First-principles data

Q: What does r2SCAN give for CaPbTi₂O₆ (#38)?
A: The average volume per atom is 12.7 Å³/atom.

Q: What does r2SCAN give for HfSi₂O₆ (#15)?
A: The modulus of rigidity is 62 GPa and the modulus of elasticity is 155 GPa.

Q: What does r²SCAN+rVV10 give for Na₃Sn₄S₈ (#10)?
A: The ρ_calc is 3.84 g/cm³, the energy above the convex hull of competing phases is 69 meV per atom, the cohesive energy E_c is 3.56 eV/atom and the Fermi-level density of states is 0.18 per eV per atom.

Task: estimate the r2SCAN result for SrZr₂O₅ (#63).
Answer: formation energy per atom -3.61 eV/atom

Task: estimate the r2SCAN result for a (1 1 0)-oriented surface of inverse spinel NiFe₂O₄ (#74) (remark: may be polar).
Answer: surface formation energy 1.51 J m⁻²

Q: What does r²SCAN+rVV10 give for Hg3WO6 (P-1)?
A: The ρ_calc is 9.98 g/cm³, the energy above the convex hull of competing phases is 45 meV per atom and the cohesive energy E_c is 3.95 eV/atom.

Task: estimate the r2SCAN result for a (2 0 1)-oriented surface of Cr₃BO₆ (#62).
Answer: surface formation energy 1.86 J m⁻²

Q: What does r2SCAN give for Ca₃Mg₄Sn₄ (#71)?
A: The ρ_calc is 3.95 g/cm³, the energy above the convex hull of competing phases is 14 meV per atom, the cohesive energy E_c is 2.93 eV/atom and the Fermi-level density of states is 0.13 per eV per atom.

Task: estimate the r2SCAN result for a (1 3 1)-oriented surface of Pd₄Te (#43).
Answer: surface formation energy 1.06 J m⁻²

Q: What does r²SCAN+rVV10 give for Bi₃ScO₆ (#148)?
A: The magnetic moment is 0.00 μ_B/atom.

Q: What does HSE06 give for NaGdPd₂F₈ (#97)?
A: The calculated smallest direct band-gap energy E_g,dir is 3.36 eV.

Q: What does r²SCANh give for RbNbS5 (P21/c) (remark: without LO-TO splitting)?
A: The maximum zone-center phonon frequency (no LO-TO splitting) is 539 cm^-1.

Task: estimate the strained cells' levels (r²SCAN, without spin-orbit coupling) result for Cu₃VTe₄ (#215).
Answer: hole deformation potential 0.9 eV

Q: What does r2SCAN give for SiPN3 (P21)?
A: The ρ_calc is 3.00 g/cm³, the energy above the convex hull of competing phases is 10 meV per atom and the cohesive energy E_c is 5.30 eV/atom.

Task: estimate the the Bethe-Salpeter equation (on r²SCAN's bands, from G0W0's gap) result for V₂O₃(SeO₄)₂ (#15).
Answer: calculated E_opt (lowest bright exciton, QP gap from G0W0) 3.23 eV

Task: estimate the PET-OMAD, anharmonic (SCPH), static frequency at 300 K, on a structure that the potential relaxed and DFT didn't result for CaPdBi₂ (#129) (temperature: 300).
Answer: static-limit frequency of the softest q = 0 optical phonon at room temperature from SCPH with a machine-learned force field 30 cm^-1

Q: What does HSE06 give for Hg2GeSe4 (I-42m)?
A: The calculated E_g is 1.40 eV.
Experiment gives Hg2GeSe4 (low-temperature tetragonal, I-4) a band gap of 1.17 eV.

Q: What does r²SCAN+rVV10 give for a (2-1-11)-oriented surface of Pd₂₅Ge₉ (#147)?
A: The surface formation energy is 1.74 J m⁻².

Q: What does r²SCAN+rVV10 give for a (4 2 -1)-oriented surface of Fe₅B₂ (#15)?
A: The surface formation energy is 2.97 J m⁻².

Task: estimate the PBEsol result for ThNbC₂ (#62).
Answer: electron-phonon-coupling-weighted log-average phonon energy 31.9 meV, London magnetic penetration depth of the defect-free crystal 82 nm, superconducting coherence length in the clean limit 778 nm and electron–phonon coupling constant times mean square phonon energy 688 meV²

Task: estimate the r2SCAN result for a (1 0 0)-oriented surface of A15 Mo₃Ga (#223).
Answer: surface formation energy 2.79 J m⁻²

Q: What does r²SCAN+rVV10 give for Si2SeS (P21/m)?
A: The magnetic moment is 0.00 μ_B/atom.

Task: estimate the HSE06 result for CdSe (P63mc).
Answer: formation energy per atom -0.76 eV/atom
Experiment gives CdSe (α, P63mc) a formation enthalpy of -136.6 kJ/mol (298.15 K, emf).

Q: What does r2SCAN give for Ca₂MgIr₂ (#71) (remark: the magnetic order is undecided)?
A: The magnetic moment is 0.11 μ_B/atom.